Simulation summary

Formula; Space group; Method; Result
Cs2ZnS2O6; R-3m, #166; MACE-MPA-0+D3(BJ) (machine-learned potential); volume 17.2 Å³/atom
cubic Laves phase ZrNi2; -; GGA-PBEsol; density of states within about 0.2 eV of the Fermi level 1.021 states/eV per atom